Computed values

Task: estimate the B2GP-PLYP-D3(BJ)//ωB97X-D3(BJ) result for the gas-phase dissociative electron attachment e⁻ + GeH2(OMe) → GeH(OMe)⁻ + H (remark: not checked against measurements).
Answer: thermochemical threshold energy at 0 K 1.15 eV

Task: estimate the r²SCAN+rVV10 result for the reaction C4H9S* + H2O → BuSH + OH* at a full inhibitor layer of butanethiol (bound by BuSH + OH* → C4H9S* + H2O; 3.1 per nm²) on OH-terminated amorphous Ta2O5 (4.7 OH nm⁻²) (A = 1.27 nm² per cell) (remark: one patch of a glass that a learned potential made; the slab has a lower form).
Answer: Bader charge of the reacting Ta atom at the transition state 2.95 e, Bader charge of the reacting S atom at the transition state -0.46 e, Bader charge of the reacting O atom at the transition state -1.22 e and Bader charge of the reacting H atom at the transition state 0.42 e

Q: What does r2SCAN meta-GGA give for the N-vacancy pair (N_{Se}–V_{Se}) in 2H-tungsten diselenide [P6_3/mmc] (2H, expt. lattice, -1 charge state) (remark: such values missed their lab check, which had only other elements; the ground state's spin is unsure)?
A: The initial-state W 4f binding-energy shift from the perfect crystal (one atom 1.6 Å from the defect's centre) is -0.28 eV, the initial-state Se 3d binding-energy shift from the perfect crystal (one atom 2.7 Å from the defect's centre, the lower in value of 2 sorts there) is -0.48 eV, the initial-state Se 3d binding-energy shift from the perfect crystal (one atom 2.7 Å from the defect's centre, the higher in value of 2 sorts there) is -0.42 eV, the initial-state W 4f binding-energy shift from the perfect crystal (one atom 2.7 Å from the defect's centre) is -0.38 eV, the initial-state W 4f binding-energy shift from the perfect crystal (one atom 2.8 Å from the defect's centre) is -0.29 eV and the initial-state Se 3d binding-energy shift from the perfect crystal (one atom 3.5 Å from the defect's centre) is -0.49 eV.

Q: What does RPBE on rescaled rev-vdW-DF2 geometries give for the Rh_Ir defect 4.4 Å below the Ir(111) surface (remark: the same calculation in rev-vdW-DF2 missed its lab check on pure metals)?
A: The substitution energy (Rh taken from solid Rh, Ir returned to solid Ir) is -0.08 eV.

Q: What does CCSD(T)//ωB97X-D3(BJ) give for the gas-phase dissociative electron attachment e⁻ + InMe2(O2CH) → InMe(O2CH)⁻ + CH3 (remark: not checked against measurements)?
A: The thermochemical threshold energy at 0 K is 0.87 eV.

Q: What does r2SCAN meta-GGA give for Nb_Ru at the (10-11) CTB in ruthenium metal [P6_3/mmc]?
A: The Bader charge of Nb (on the tighter site in the fault plane) is 1.28 e, the distance from Nb to its nearest atom (on the tighter site in the fault plane) is 2.546 Å, the Bader charge of Nb (far from the fault) is 1.32 e, the distance from Nb to its nearest atom (far from the fault) is 2.676 Å and the relaxation volume (far from the fault) is 4.1 Å³.

Task: estimate the RPBE on rescaled rev-vdW-DF2 geometries result for substitutional Sn on one Si site 1.5 Å below the Si-terminated IrSi(011) surface (lattice constants ordered b < a < c) (remark: the same calculation in rev-vdW-DF2 missed its lab check on pure metals; metastable, as the impurity lies lower away from the site; reference state: a whole plane shifted sideways, so it may depend on the slab's size).
Answer: segregation energy (from the like site 4.5 Å deep, negative if this site is favored) 0.17 eV

Q: What does DFT (PBEsol) give for substitutional Re on the Ta site in θ-tantalum mononitride [P-6m2] (remark: not checked against measurements)?
A: The lowest principal value of the elastic dipole (positive if it expands the crystal) is -7.0 eV, the middle principal value of the elastic dipole (positive if it expands the crystal) is -4.2 eV and the highest principal value of the elastic dipole (positive if it expands the crystal) is -4.2 eV.

Q: What does LAK + Boltzmann transport with a constant mean free path give for NiWP2 [P6_3/mmc] (structure optimized with r2SCAN) (remark: the same calculation in r2SCAN missed its lab check)?
A: The apparent carrier density from the size of the mean Hall coefficient at 295 K is 1.79 ×10²² cm⁻³ and the Hall mobility at 295 K per nm of mean free path is 1.51 cm²/(V s).

Q: What does optB88-vdW//rev-vdW-DF2 give for the decomposition of surface-bound SiF(CH3)2 to surface-bound Si(CH3)2 and fluorine adatom on W(110) (remark: not checked against measurements)?
A: The reaction energy (each species adsorbed separately) is 0.13 eV.

Q: What does ωB97X-D3(BJ) give for gaseous IrCp(NMe3) (name: (cyclopentadienyl)(trimethylamine)iridium)?
A: The shortest Ir-C distance (center to ligand) is 2.165 Å, the longest Ir-C distance (center to ligand) is 2.300 Å, the Ir-N distance is 2.148 Å and the Cp-Ir-N angle is 145 degrees.

Task: estimate the transition-state theory on ωB97M-V//r²SCAN+rVV10 result for the reaction O-Sn(NMe2)3* + OH → O-Sn(NMe2)2(OH)* + NMe2 (ligand's substitution by a radical; following O-H* + Sn(NMe2)4 → O-Sn(NMe2)3* + HNMe2; the grafted Sn is bonded to one O of the surface) on α-cristobalite SiO2(101) surface with a single-silanol density of 4.9 nm⁻² (A = 1.63 nm² per surface cell) (remark: not checked against measurements; an electron probably moves on adsorption; the products lie above the transition state; the saddle may be that of another motion; the surface has already gained unpaired spins).
Answer: log10 of the rate constant of crossing the barrier in s⁻¹ (from the adsorbed state, 100 °C) 9.1, log10 of the rate constant of crossing the barrier in s⁻¹ (from the adsorbed state, 200 °C) 9.8, log10 of the rate constant of crossing the barrier in s⁻¹ (from the adsorbed state, 300 °C) 10.3 and log10 of the rate constant of crossing the barrier in s⁻¹ (from the adsorbed state, 400 °C) 10.6

Q: What does ωB97M-V//PBE0-D3(BJ) give for the gas-phase reaction GaCl2(NiPr2) → GaCl2 + NiPr2 (remark: not checked against measurements)?
A: The bond dissociation enthalpy at 298 K is 305.4 kJ/mol, the Gibbs energy of reaction at 298 K and 1 bar is 246 kJ/mol, the Gibbs energy of reaction at 500 K and 1 bar is 204 kJ/mol and the Gibbs energy of reaction at 700 K and 1 bar is 163 kJ/mol.

Task: estimate the transition-state theory on r²SCAN on r²SCAN+rVV10 geometries result for one NH3 molecule in fluorinated silicate glass (SiOF) containing 7 at.% F (Si36F8O68 cell) (remark: not checked against measurements; the glass is a bond-switching model; may hold only below about 10^5 Pa; uncertain by an order of magnitude or more; a real film may be far more permeable; in some cells a lower path may be missing).
Answer: log10 of the permeability in mol/(m s Pa) (dilute gas, 25 °C, median over 5 cells) -24.8

Task: estimate the r²SCAN+rVV10 result for wurtzite AlN with 6.25% B on the cation sublattice (no applied stress, one quasirandom Al45B3N48 supercell, single-domain homogeneous reversal by way of the h-BN-type structure) (remark: not checked against measurements).
Answer: switching barrier 264.8 meV per formula unit and energy of the reversed state relative to the start, with the dopants left in place 0.0 meV per formula unit

Q: What does HSE06-D3(BJ)//r²SCAN+rVV10 with a CCSD(T) cluster correction give for the reaction Si2H6(g) → SiH3* + SiH3* (dissociative adsorption) at the two atoms of one dimer (bare Si and bare Si) on (001)-(2×1) surface of Si0.75Ge0.25, hydrogen-terminated away from the reaction site (A = 2.41 nm² per surface cell) (remark: r2SCAN+rVV10 missed its lab check on barriers; one random arrangement of the alloy)?
A: The activation barrier (from the adsorbed state) is 0.47 eV, the transition-state energy (relative to the separated reactants) is 0.04 eV, the reverse barrier is 2.78 eV and the overall barrier (largest rise from any state to a later one) is 0.47 eV.

Task: estimate the r²SCAN-D4//PBE0-D3(BJ) result for the gas-phase reaction TiCp(OMe)3 + HF → TiF(OMe)3 + CpH (remark: not checked against measurements).
Answer: reaction enthalpy at 298 K -52.3 kJ/mol

Task: estimate the r²SCAN+rVV10 result for Y-substituted m-phase Hf0.5Zr0.5O2 (P21/c) with an Y cation fraction of 18.8% and a compensating O-vacancy fraction of 4.69% (cell and ions relaxed to zero stress, single Hf13Zr13Y6O61 SQS cell).
Answer: effective coordination number of Y 6.5, mean bond length of Y 2.276 Å, effective coordination number of Hf 6.6, mean bond length of Hf 2.126 Å, effective coordination number of Zr 6.2 and mean bond length of Zr 2.122 Å

Q: What does PBEsol on r²SCAN+rVV10 geometries give for a shorted SrNbO3(001)/PbZr0.5Ti0.5O3(001)/SrNbO3(001) MFM stack (tetragonal P4mm ferroelectric, SrO electrode termination) (17 cation planes thick, ending in (Zr,Ti)O2, ordered alloy, cubic perovskite SrNbO3 strained to fit the film, abrupt single-domain model) (remark: not checked against measurements; sensitive to the k-mesh; carriers spilled into the film in r2SCAN+rVV10, so barriers and fields reflect a pinned band edge, not the interface)?
A: The out-of-plane electric field in the film (negative if it opposes the polarization) is -2.3 MV/cm.

Q: What does transition-state theory on optB88-vdW//r²SCAN+rVV10 give for tetrakis(dimethylamido)zirconium adsorbed on a full inhibitor layer of butanethiol (bound by BuSH → C4H9S* + ½ H2; 6.1 per nm²), less one molecule per cell, on clean (111) surface of copper (10 Pa gas pressure, 1.48 nm² cell) (remark: not checked against measurements; with estimated vibrations)?
A: The log10 of the equilibrium fractional coverage by the intact molecule, ignoring reactions (250 °C) is -7.1.

Task: estimate the r²SCAN+rVV10//rev-vdW-DF2 result for RuH(PF3)4* → Ru(PF3)4* + H* on the Al-terminated RuAl(100) surface (remark: this method puts whole depositions too far uphill).
Answer: reaction energy (each species adsorbed separately) -0.23 eV

Task: estimate the HSE06 hybrid DFT result for a N interstitial defect in monoclinic gallia (charge 0, spin 1/2, about C1 symmetry, nucleus: N with 1 O at 1.32 Å and 2 Ga at 1.89 to 1.94 Å, part of the defect and with the most spin).
Answer: principal ¹⁴N hyperfine value (smallest in size) -4.21 MHz, principal ¹⁴N hyperfine value (middle in size) -6.23 MHz, principal ¹⁴N hyperfine value (largest in size) 102 MHz and core-polarization part of the isotropic ¹⁴N hyperfine coupling -35.5 MHz

Task: estimate the r²SCAN ΔSCF result for an O atom (neighbours Ga at 1.90 Å (which has 4 O), Ga at 2.06 Å (5 O), In at 2.32 Å (5 O), In at 2.32 Å (5 O); 2.76 Å from the defect) at an O vacancy holding one H (charge +1; as H on metal; the missing O was bonded to 3 In and 1 Zn; nearest metals Zn at 1.8 Å, In at 2.1 Å, In at 2.4 Å, In at 2.5 Å and Ga at 3.6 Å) in glassy InGaZnO4 (remark: not checked against measurements; a learned potential made the glass; without the cell's charged background, about 0.2 eV higher per unit of positive charge).
Answer: core-level O 1s binding-energy shift (relative to its element's mean in the defect-free film) 0.42 eV

Q: What does CCSD(T)//ωB97X-D3(BJ) give for gaseous Si(OEt)2 (name: diethoxosilicon) (remark: not checked against measurements)?
A: The vertical ionization energy is 9.09 eV and the adiabatic ionization energy is 8.40 eV.

Q: What does RPBE on rescaled rev-vdW-DF2 geometries give for one chlorine atom incorporated in delta-phase Ni2Si at the silicon lattice site 3.1 Å below the (100) surface terminated by nickel (lattice constants ordered b < a < c) (remark: the same calculation in rev-vdW-DF2 missed its lab check on pure metals; the clean slab may be magnetic)?
A: The substitution energy (Cl taken from gaseous HCl minus ½ H2, Si returned to solid Si) is 4.71 eV.

Task: estimate the rev-vdW-DF2 result for the reaction Rh(CH2CHCH2)3* → Rh(CH2CHCH2)2(CH2CHCH)* + H* on Rh(211) (remark: it probably has a faster way to split).
Answer: C-H distance in the transition state (breaking bond) 1.65 Å, magnitude of the transition state's imaginary frequency (rigid slab) 794 cm-1, net Bader charge on the adsorbate in the transition state -0.34 e and zero-point correction to the forward barrier -0.13 eV

Task: estimate the r²SCAN+rVV10 result for perovskite SrHfO3 with 1 Y for Hf and 1 interstitial H in 8 formula units (lowest arrangement found, stress-free, space group P1, pseudocubic axes a ≤ b ≤ c) (remark: this method missed its lab check).
Answer: soft-mode frequency along a 199 cm-1, soft-mode frequency along b 202 cm-1, soft-mode frequency along c 61 cm-1, soft-mode share of the ionic permittivity along a 0.10, soft-mode share of the ionic permittivity along b 0.07 and soft-mode share of the ionic permittivity along c 0.18

Task: estimate the TASK on r²SCAN geometries result for SnO2 (P42/mnm) with H on 2.08% of the O sites (1.1×10²¹ cm⁻³) (periodic array of neutral dopants, at the undoped r2SCAN lattice, no spin-orbit coupling) (remark: the same calculation in HSE06 missed its lab check).
Answer: calculated change in the band gap (undoped host with as many electrons in jellium) -0.021 eV, rise of the absorption edge (undoped host with as many electrons in jellium) 1.390 eV, optical effective mass (undoped host with as many electrons in jellium) 0.412 m_e and unscreened plasma energy (undoped host with as many electrons in jellium) 1.96 eV

Q: What does binary-encounter-Bethe (BEB) theory on Hartree-Fock orbitals with an ωB97M-V threshold give for gaseous C2H6 (name: ethane) (remark: not checked against measurements)?
A: The total electron-impact ionization cross section at 200 eV is 4.68 Å², the total electron-impact ionization cross section at 500 eV is 2.72 Å² and the total electron-impact ionization cross section at 1000 eV is 1.64 Å².

Task: estimate the B3LYP-D4/C-PCM result for the first transition state in the aqueous cleavage of the Si-N bond of Si(OSiH3)2(NH2)-NHSiH3 (a cluster model of silicon oxynitride) by HF with H3O⁺ (3 further explicit waters, etchant at 1 mol/L, its parts already together, associative path; at this point: Si-F forms and 2 H transfers).
Answer: Si-N distance (bond to the leaving group) 1.687 Å, magnitude of the imaginary frequency 117 cm-1, Si-F distance (forming bond) 2.457 Å and angle between the forming bond and the bond to the leaving group 79 degrees

Task: estimate the ωB97M-V/SMD//B3LYP-D4 result for the second intermediate in the aqueous cleavage of the Si-H bond of Si(BH3⁻)(SiH3)(OH)-H (a cluster model of silicon with boron) by OH⁻ (3 further explicit waters, etchant at 1 mol/L, associative path; at this point: with the bond broken and a new group on the center) (remark: continuum solvation is poor at so high a charge).
Answer: intrinsic atomic orbital charge on the central Si 1.19 e and intrinsic atomic orbital charge on the leaving H -0.54 e

Q: What does r²SCAN with semicore states give for an O atom (bonded to 2 In and 1 Ga at 1.84 to 2.23 Å) in a-InGaZnO (In:Ga:Zn = 4:2:3) (defect-free quenched configuration #2) (remark: such values missed their lab check; a learned potential made the glass; the sign means little, as η is near 1)?
A: The quadrupole coupling C_Q of ¹⁷O is 4.60 MHz.